DFT results

Formula & Symmetry & System & Functional & Theoretical band gap E_g [eV] \\
\hline
RbVCl6(010) slab & C2/m, no. 12 & 13.8 Å film & DFT-HSE06 & 1.99 \\
TaAlB(001) slab & Cmcm, no. 63 & 6.2 Å film & DFT-HSE06 & 0.00 \\
Ga3Bi(10-10) slab & P6_3/mmc, no. 194 & 17.1 Å film & DFT-r2SCAN & 0.00 \\
La3Ni7Cu2 & C2/m, no. 12 & - & HISS & 0.00 \\
ZrNbO4 & C2/m, no. 12 & - & HISS & 1.64 \\
KAgF5 & - & (100) film, about 13 Å thick (on the ordered crystal's own axes), with Cl for the outermost F & DFT-HSE06 & 0.00 \\
Ca2La3Ir2(110) slab & C2/m, no. 12 & 11.2 Å film & DFT-r2SCAN & 0.00 \\
Pt5Cu & C2/m & (110) surface, 10.7 Å film & HSEsol & 0.00 \\
CaCuIn(10-10) slab & P-62m, no. 189 & 19.1 Å film & DFT-HSE06 & 0.00 \\
Fe2Rh6B(111) slab & Fm-3m, no. 225 & 4.5 Å film & DFT-HSE06 & 0.00 \\
V3P(100) slab & I-4, no. 82 & 11.6 Å film & DFT-HSE06 & 0.00 \\
Sc2AlP3 & C222 & - & DD-r2SCANH & 2.41 \\